An ordered monolayer of the alcohol C8H18O (R-OH → RO* + ½ H2, R = octyl) on unmodified tantalum (110) was studied in r2SCAN+rVV10 on rev-vdW-DF2 geometries (remark: not checked against measurements; a small difference, which magnifies errors), where its reaction energy per added molecule (on going from 3.72 to 4.35 per nm², negative if favourable) equals -2.8 eV and its reaction energy per added molecule (on going from 4.35 to 5.21 per nm², negative if favourable) equals -2.2 eV. Within HSE06-D3(BJ)//r2SCAN+rVV10, the reaction Co* + Cl* + CH3OH(g) → Co(OCH3)* + HCl(g) at the added Co atom (originally bonded to 4 Cl) on CoCl2(10-14) with one added CoCl2 unit (1.49 nm² cell) (remark: not checked against measurements) is found to have a reaction energy of the ligand's uptake of 0.43 eV. the aqueous cleavage of the Ge-N bond of GeF3-NHGe(OH)3 (a cluster model of the oxidised surface of a nitride of Ge) by HF2⁻ (3 further explicit waters, etchant at 1 mol/L, an alternative to the lowest path found, associative path) was studied in ωB97M-V/C-PCM//B3LYP-D4 (remark: this method missed its lab check; rough, as a constrained structure stands in for a saddle), where its Gibbs energy barrier at 25 °C (largest rise from the reactants or any minimum reached first) equals 40.0 kJ/mol. Ge(110), each top Ge atom capped by one H, after adsorption of 4.4 H nm⁻² (cell area 1.36 nm²) was studied in HSE06//r2SCAN+rVV10 (remark: a rebuilt layer, which a real surface needn't reach; r2SCAN+rVV10 missed its lab check on level shifts), where its highest occupied level of the slab's upper half (relative to vacuum) equals -4.66 eV and its lowest unoccupied level of the slab's upper half (relative to vacuum) equals -3.15 eV. Within r2SCAN meta-GGA, a Ga atom (bonded to 4 O; to 5 O without the defect; 2.10 Å from the defect) at an O vacancy (charge +2; the missing O was bonded to 2 Ga and 2 Zn; nearest metals Ga at 2.1 Å, Zn at 2.2 Å, Zn at 2.5 Å, Ga at 2.6 Å and Ga at 3.4 Å) in amorphous In-Ga-Zn oxide (In:Ga:Zn = 1:2:1) (remark: such values missed their lab check; a learned potential made the glass) is found to have a quadrupole coupling C_Q of ⁷¹Ga of 22.0 MHz and a field-gradient asymmetry η of 0.42. m-HfO2 in P21/c with Se replacing anions on 1.56% of anion sites (σ = 0, Hf32O63Se supercell) was studied in r2SCAN+rVV10, where its mean Bader charge of Hf equals 2.71 e, its mean Bader charge of O equals -1.36 e and its mean Bader charge of Se equals -1.05 e. A recoiling O atom in Si2N2O (sinoite structure, axes c < b < a, bonded to 2 Si, 200-atom cell at 0 K, kicked about 3° off the line of one of its bonds, towards that neighbour, 3° from pointing at a bonded neighbour, 84° from the c axis, on a line that passes 0.1 Å from the Si atom 1.6 Å ahead, one trajectory after a recoil of 51.4 eV) was studied in RPBE on r2SCAN geometries (remark: not checked against measurements; the pseudopotentials are a few % off in the closest collision), where its potential energy over the perfect crystal's (at the trajectory's highest frame) equals 37.40 eV. Within r2SCAN meta-GGA, tantalum replacing gallium in GaP (gallium(III) phosphide) (net spin moment: 1 μB for charge +1, 2 μB for charge 0) (remark: such values missed their lab check) is found to have an emission width at 0 K (electron capture at charge +1) of 0.13 eV and an emission width at 0 K (hole capture at charge 0) of 0.12 eV. the surface step CCCC* ⟶ CCC* + C* on the silicon-terminated (112) facet of tetragonal WSi2 was studied in harmonic transition-state theory on r2SCAN+rVV10//rev-vdW-DF2 (remark: the same calculation in rev-vdW-DF2 missed its lab check on barriers; the surface itself rearranges), where its log10 of the forward rate constant in s⁻¹ (200 °C) equals -1.3, its log10 of the forward rate constant in s⁻¹ (300 °C) equals 1.4, its log10 of the forward rate constant in s⁻¹ (400 °C) equals 3.3 and its log10 of the backward rate constant in s⁻¹ (300 °C, per site at unit coverages) equals 1.5. Within HSE06-D3(BJ)//r2SCAN+rVV10 with a ωB97M-V cluster correction, the etch step (*O)2SiF2 + HF(g) + MeOH(g) → (*O)SiF3 + *OH + CH3OH(g) (HF breaking the Si-O back bond, with MeOH as the proton's relay) on α-quartz SiO2(0001) with 9.7 geminal silanols per nm² (1.44 nm² cell) (remark: r2SCAN+rVV10 missed its lab check on barriers; a higher saddle may lie on the way; a lower path may exist) is found to have an activation barrier (from the adsorbed state) of 1.71 eV, a transition-state energy (relative to the separated reactants) of 0.32 eV, a reverse barrier (from the adsorbed products) of 0.74 eV and an overall barrier (largest rise from any state to a later one, desorption included) of 1.71 eV. Within PBE0-D3(BJ) on r2SCAN+rVV10 geometries, the reaction Zr-O + HBr → Zr-Br + H-O of one molecule with one Zr-O bond in amorphous ZrO2 network (single typical site: bond length 2.05 Å, Zr under attack with 7 O neighbors, departing O with 3 Zr neighbors and angles to the bond of 98° and 140°) (remark: a learned potential made the glass) is found to have a theoretical gap of the cell at Γ (before the molecule comes) of 5.95 eV. An O atom (neighbours Ga at 1.91 Å (which has 5 O), Ga at 1.97 Å (6 O), Ga at 2.02 Å (5 O), Zn at 2.17 Å (5 O)) in amorphous phase of In-Ga-Zn-O with 1:4:1 cation stoichiometry (melt-quench model no. 7, without defects) was studied in LAK ΔSCF on r2SCAN geometries (remark: not checked against measurements; a learned potential made the glass), where its core-level O 1s binding-energy shift (relative to its element's mean in the defect-free film) equals -0.69 eV.